Crystal & Space group & System & Theory & Remark & Result \\
\hline
gas-phase reaction TiF4(OMe2) → TiF4 + Me2O & - & - & a collision-limit estimate on CCSD(T)//PBE0-D3(BJ) & not checked against measurements & log10 of an upper bound on the high-pressure rate constant in s⁻¹ (200 °C) 9.6; log10 of an upper bound on the high-pressure rate constant in s⁻¹ (300 °C) 11.0; log10 of an upper bound on the high-pressure rate constant in s⁻¹ (400 °C) 11.9 \\
Si3≡Si• dangling bond near the HfO2/Si(001) interface & - & 0.7 Å into the Si from interface 2, the lower (001) face of Si against HfO2, total charge 0, reaction: Si• + HCl → Si-Cl + H & HISS & one path at one site in one model; the bonds that change differ from those named; the released atom ends up bonded, not free; an end point may not be fully relaxed; the products have a lower arrangement; not checked against measurements & energy of the final state relative to the neutral dangling bond alone and HCl in the gas -0.61 eV \\
4H-carborundum & - & point defect Zn_i, polytype 4H, defect charge +2, excl. free-carrier scattering, directional avg. & r²SCAN + T-matrix and Boltzmann transport & this method missed its lab check on dopants that give free carriers; the defect's scattering is probably a little low & lattice thermal conductivity at 300 K (1e17 defects/cm³) 426 W/(m K); lattice thermal conductivity at 300 K (1e18 defects/cm³) 408 W/(m K); lattice thermal conductivity at 300 K (1e19 defects/cm³) 324 W/(m K); lattice thermal conductivity at 300 K (1e20 defects/cm³) 173 W/(m K) \\
diamond cubic Si & Fd-3m & Ag on Si's site next to interstitial H, charge +1, spin 1/2, about C1 symmetry, nucleus: Si with 4 Si at 2.36 to 2.37 Å, 3.76 Å from the atom with the most spin & DD-PBE0 on HSE06 geometries & - & net spin on the atom (in its Voronoi cell) 0.031 electrons \\
clean Si0.5Ge0.5(001)-2×1 & - & band of the bend of SiH bonded to two Ge and Si (2 modes per cell) at the reacting site after the step SiH2Cl2(g) → SiHCl2* + H* (at the two atoms of one dimer (bare Si and bare Si)), in-plane cell area of 2.5 nm² & rev-vdW-DF2 & the product may have lower forms & harmonic wavenumber (intensity-weighted mean) 579 cm-1 \\
bare RuAl(110) & - & S atom (bonded to 2 H, and to 2 Ru of the surface) of intact adsorbed H2S, coverage 1.00 per nm² & RPBE ΔSCF on r²SCAN+rVV10 geometries & its lab check passed, but had no case like this; at best metastable, as a reacted form is lower & core-level S 2p3/2 binding energy (from the Fermi level, calibrated to one measured line) 164.23 eV \\
bare (111)-oriented iridium surface & - & C atom (in C9H15Pt; bonded to H, 2 C and Pt; one of 2 alike) of the adsorbed product of the step Pt(MeCp)Me3 → C9H15Pt* + H* (Pt(MeCp)Me3 dissociates at a C-H bond of the ring's methyl), coverage 0.98 × 10¹⁴ cm⁻² & r²SCAN ΔSCF on r²SCAN+rVV10 geometries & not checked against measurements; the product may have lower forms & core-level C 1s binding-energy shift (relative to C bonded to H, 2 C and Pt in gaseous Pt(MeCp)Me3, 1.43, 1.43 and 2.33 Å from its heavy neighbours, after adding the adsorbate-free surface's work function) 0.31 eV; initial-state part of the C 1s shift (relative to C bonded to H, 2 C and Pt in gaseous Pt(MeCp)Me3, 1.43, 1.43 and 2.33 Å from its heavy neighbours, after adding the adsorbate-free surface's work function) 2.58 eV; final-state (screening) part of the C 1s shift (relative to C bonded to H, 2 C and Pt in gaseous Pt(MeCp)Me3, 1.43, 1.43 and 2.33 Å from its heavy neighbours, after adding the adsorbate-free surface's work function) -2.27 eV \\
hexagonal lanthanum sesquioxide & - & F_O-V_La, most stable configuration of each charge state & DD-r²SCAN & the supercell may bias an open shell's anisotropy; not checked against measurements & lowest principal value of the elastic dipole (positive if it expands the crystal) (charge -3, Fermi level at the valence band top) 4.4 eV; middle principal value of the elastic dipole (positive if it expands the crystal) (charge -3, Fermi level at the valence band top) 10.4 eV; highest principal value of the elastic dipole (positive if it expands the crystal) (charge -3, Fermi level at the valence band top) 10.4 eV \\
interstitial O at the (112)[1-10] symmetric tilt grain boundary in C11b MoSi2 & - & 1.22 at/nm² of solute & r2SCAN meta-GGA & not checked against measurements & segregation energy from the same sort of site in bulk MoSi2 (negative if bound) (most stable site) -1.89 eV \\
AlF3 in the amorphous phase & - & reaction Al* + 3 F* + 2 SiI4(g) → Al vacancy + AlFI2(g) + 2 SiFI3(g) at a top Al atom (originally bonded to 5 F), surface area of 1.39 nm² per cell & ωB97M-V//r²SCAN+rVV10 & r2SCAN+rVV10 missed its lab check on which materials etch; one site of one small amorphous model & overall reaction energy per atom removed 3.70 eV \\
amorphous HfO2 with 6.7 OH per 100 Å² of surface & - & reaction O-[C4H12NSi]* + HfCpCl3 → O-Hf(C5H5)Cl2* + [C4H12NSi]Cl (HfCpCl3 = trichloro(cyclopentadienyl)hafnium) at a full inhibitor layer of bis(dimethylamino)dimethylsilane (bound by SiMe2(NMe2)2 + H* → SiC4H12N* + C2H7N; 1.7 per nm²), 1.19 nm² periodic slab, gas held at 10 Pa & transition-state theory on optB88-vdW//r²SCAN+rVV10 & not checked against measurements; an unconfirmed saddle; one patch of a glass that a learned potential made; with estimated vibrations & log10 of the rate constant of the reaction from the adsorbed state in s⁻¹ (250 °C) -6.5 \\
bare C54-TiSi2(001) & - & tricarbonyl(trimethylenemethane)ruthenium adsorbed on a full inhibitor layer of acetic acid (bound by AcOH → C2H3O2* + H*; 3.2 per nm²), less one molecule per cell,, 1.57 nm² cell & r²SCAN+rVV10 & not checked against measurements; the slab has a lower form & molecular adsorption energy (negative if bound) -0.72 eV \\